Computed values

compound  symmetry  case  method  result
Au10 Bi1 In1  C2, monoclinic  -  DFT (PBEsol)  shortest In–neighbor distance in the first coordination shell 2.881 angstrom; maximum distance from In to its first-shell neighbors 2.966 angstrom
Al2 Ga1 In2 N8 Y3  Cm, monoclinic  +2.4% strain applied along the [100] axis  DFT (PBEsol)  computed smallest direct gap 1.347 eV
Co3 Ru1 Si4  R3, rhombohedral  +3% isotropic strain within the (0001) plane  DFT (PBEsol)  N(E) within ~0.2 eV of E<sub>F</sub> 0.756 states/eV per atom; largest local magnetic moment (spin contribution) 0.002 μB
rutile GeO2  P42/mnm  -  PBE+D3(BJ)-ATM  CBM effective mass 0.22 m₀